r2SCAN predicts that LaY2AlC [P4/mmm] has a shear modulus of 54.0 GPa, a Young's modulus of 129 GPa, a Poisson ratio of 0.20, a density of 4.70 g/cm³, a hydrostatic bulk modulus of 70.3 GPa and a universal anisotropy index of 0.10. r2SCAN predicts that Rh2Ga5 [C2/c] has a shear modulus of 58.7 GPa, a Young's modulus of 150 GPa, a Poisson ratio of 0.28, a density of 8.29 g/cm³, a hydrostatic bulk modulus of 109 GPa and a universal anisotropy index of 0.70. As measured, SnBr4 (P21/c) has a density of 3.7 g/cm³ (298 K). r2SCAN+rVV10 gives SnBr4 [P2_1/c] a shear modulus of 5.4 GPa, a Young's modulus of 13.2 GPa, a Poisson ratio of 0.23, a density of 4.11 g/cm³, a hydrostatic bulk modulus of 8.3 GPa and a universal anisotropy index of 0.09. r2SCAN gives CuPdSnS4 [Imma] a shear modulus of 33.8 GPa, a Young's modulus of 90.0 GPa, a Poisson ratio of 0.33, a density of 5.17 g/cm³, a hydrostatic bulk modulus of 89.3 GPa and a universal anisotropy index of 0.97. r2SCAN gives Ca3CuGa3Sn2 [P-62m] a shear modulus of 34.6 GPa, a Young's modulus of 85.5 GPa, a Poisson ratio of 0.23, a density of 5.14 g/cm³, a hydrostatic bulk modulus of 53.6 GPa and a universal anisotropy index of 0.43. Measurements on Co(ReO4)2(H2O)4 (phase not stated) find a density of 3.9 g/cm³. r2SCAN+U+rVV10 gives CoRe2O8·4H2O [P-1] a shear modulus of 11.4 GPa, a Young's modulus of 29.3 GPa, a Poisson ratio of 0.28, a density of 4.16 g/cm³, a hydrostatic bulk modulus of 19.1 GPa and a universal anisotropy index of 2.3. Measurements on Cs2Hg3Sn2S8 (P-1) find a density of 5.207 g/cm³ (triclinic, X-ray). r2SCAN+rVV10 gives Cs2Hg3Sn2S8 [P-1] a shear modulus of 9.2 GPa, a Young's modulus of 24.1 GPa, a Poisson ratio of 0.31, a density of 5.19 g/cm³, a hydrostatic bulk modulus of 20.4 GPa and a universal anisotropy index of 1.4. r2SCAN predicts that LaMgCuSi2 [I-4m2] has a shear modulus of 55.6 GPa, a Young's modulus of 137 GPa, a Poisson ratio of 0.23, a density of 4.92 g/cm³, a hydrostatic bulk modulus of 85.5 GPa and a universal anisotropy index of 0.11. r2SCAN gives LaMgCuGa2 [I-4m2] a shear modulus of 43.8 GPa, a Young's modulus of 109 GPa, a Poisson ratio of 0.25, a density of 5.95 g/cm³, a hydrostatic bulk modulus of 71.7 GPa and a universal anisotropy index of 0.24. r2SCAN predicts that La2MgPd2 [P4/mbm] has a shear modulus of 22.7 GPa, a Young's modulus of 60.9 GPa, a Poisson ratio of 0.34, a density of 6.83 g/cm³, a hydrostatic bulk modulus of 64.9 GPa and a universal anisotropy index of 0.56. r2SCAN predicts that In2Ir2O7 [Fd-3m] has a shear modulus of 88.6 GPa, a Young's modulus of 234 GPa, a Poisson ratio of 0.32, a density of 9.62 g/cm³, a hydrostatic bulk modulus of 217 GPa and a universal anisotropy index of 0.13. r2SCAN predicts that ErPdPb [P-62m] has a shear modulus of 41.6 GPa, a Young's modulus of 109 GPa, a Poisson ratio of 0.31, a density of 12.1 g/cm³, a hydrostatic bulk modulus of 95.0 GPa and a universal anisotropy index of 0.51. r2SCAN gives Co3CuGa4 [P4/mmm] a shear modulus of 71.9 GPa, a Young's modulus of 189 GPa, a Poisson ratio of 0.31, a density of 8.96 g/cm³, a hydrostatic bulk modulus of 165 GPa and a universal anisotropy index of 0.93. r2SCAN gives Y5ZrRu6 [Immm] a shear modulus of 55.9 GPa, a Young's modulus of 147 GPa, a Poisson ratio of 0.31, a density of 8.28 g/cm³, a hydrostatic bulk modulus of 129 GPa and a universal anisotropy index of 0.52. r2SCAN predicts that Rb3LaAs2O6 [P-3m1] has a shear modulus of 23.3 GPa, a Young's modulus of 58.5 GPa, a Poisson ratio of 0.25, a density of 4.44 g/cm³, a hydrostatic bulk modulus of 36.1 GPa and a universal anisotropy index of 1.5. r2SCAN+rVV10 predicts that Ba4Cu [Cmce] has a shear modulus of 6.5 GPa, a Young's modulus of 16.2 GPa, a Poisson ratio of 0.25, a density of 3.79 g/cm³, a hydrostatic bulk modulus of 10.8 GPa and a universal anisotropy index of 0.13. r2SCAN gives Tb3Rh3Ga8 [Immm] a shear modulus of 55.9 GPa, a Young's modulus of 142 GPa, a Poisson ratio of 0.27, a density of 8.93 g/cm³, a hydrostatic bulk modulus of 105 GPa and a universal anisotropy index of 0.21. r2SCAN predicts that Sc3IrZn8 [R3m] has a shear modulus of 64.7 GPa, a Young's modulus of 161 GPa, a Poisson ratio of 0.25, a density of 7.62 g/cm³, a hydrostatic bulk modulus of 105 GPa and a universal anisotropy index of 0.04. r2SCAN predicts that Ti2TaRh3 [P4/mmm] has a shear modulus of 68.2 GPa, a Young's modulus of 186 GPa, a Poisson ratio of 0.36, a density of 10.8 g/cm³, a hydrostatic bulk modulus of 224 GPa and a universal anisotropy index of 0.47. r2SCAN gives K4Nb2Si8O23 [P-1] a shear modulus of 37.9 GPa, a Young's modulus of 91.5 GPa, a Poisson ratio of 0.21, a density of 2.90 g/cm³, a hydrostatic bulk modulus of 50.2 GPa and a universal anisotropy index of 0.51. r2SCAN+rVV10 gives RbTlSiS3 [C2/m] a shear modulus of 8.2 GPa, a Young's modulus of 21.8 GPa, a Poisson ratio of 0.33, a density of 4.14 g/cm³, a hydrostatic bulk modulus of 20.1 GPa and a universal anisotropy index of 7.1. r2SCAN predicts that Mg4Au5Al [P4/mmm] has a shear modulus of 33.0 GPa, a Young's modulus of 89.2 GPa, a Poisson ratio of 0.35, a density of 10.7 g/cm³, a hydrostatic bulk modulus of 99.4 GPa and a universal anisotropy index of 2.2. r2SCAN+rVV10 predicts that C10H18O4Sn2 [P-1] has a shear modulus of 6.8 GPa, a Young's modulus of 17.5 GPa, a Poisson ratio of 0.28, a density of 2.15 g/cm³, a hydrostatic bulk modulus of 11.5 GPa and a universal anisotropy index of 10. r2SCAN predicts that Mg2InVO6 [R3] has a shear modulus of 70.7 GPa, a Young's modulus of 184 GPa, a Poisson ratio of 0.30, a density of 4.85 g/cm³, a hydrostatic bulk modulus of 154 GPa and a universal anisotropy index of 0.54. r2SCAN+rVV10 gives WMo3Te2Se2S4 [P3m1] a shear modulus of 35.4 GPa, a Young's modulus of 86.8 GPa, a Poisson ratio of 0.23, a density of 6.87 g/cm³, a hydrostatic bulk modulus of 40.2 GPa and a universal anisotropy index of 4.1. r2SCAN gives YSc2N3 [P-3m1] a shear modulus of 147 GPa, a Young's modulus of 353 GPa, a Poisson ratio of 0.20, a density of 4.91 g/cm³, a hydrostatic bulk modulus of 195 GPa and a universal anisotropy index of 0.03. r2SCAN+rVV10 gives Er(NO3)3 [P2_1/c] a shear modulus of 16.7 GPa, a Young's modulus of 42.0 GPa, a Poisson ratio of 0.26, a density of 3.80 g/cm³, a hydrostatic bulk modulus of 26.3 GPa and a universal anisotropy index of 1.6. r2SCAN+rVV10 predicts that Ta2NiSe6 [C2/m] has a shear modulus of 19.9 GPa, a Young's modulus of 51.4 GPa, a Poisson ratio of 0.29, a density of 7.55 g/cm³, a hydrostatic bulk modulus of 31.6 GPa and a universal anisotropy index of 6.1. r2SCAN predicts that Zr4C3P [P6_3/mmc] has a shear modulus of 145 GPa, a Young's modulus of 352 GPa, a Poisson ratio of 0.21, a density of 6.22 g/cm³, a hydrostatic bulk modulus of 203 GPa and a universal anisotropy index of 0.04. r2SCAN+rVV10 predicts that La5Bi4Te [Immm] has a shear modulus of 31.0 GPa, a Young's modulus of 78.2 GPa, a Poisson ratio of 0.26, a density of 7.69 g/cm³, a hydrostatic bulk modulus of 54.8 GPa and a universal anisotropy index of 1.9. r2SCAN+U gives SrNi2Ti2O7 [Fmm2] a shear modulus of 68.8 GPa, a Young's modulus of 178 GPa, a Poisson ratio of 0.29, a density of 5.18 g/cm³, a hydrostatic bulk modulus of 142 GPa and a universal anisotropy index of 0.98. r2SCAN predicts that Y3Zn2Al7 [R-3m] has a shear modulus of 64.0 GPa, a Young's modulus of 154 GPa, a Poisson ratio of 0.20, a density of 4.30 g/cm³, a hydrostatic bulk modulus of 86.8 GPa and a universal anisotropy index of 0.03.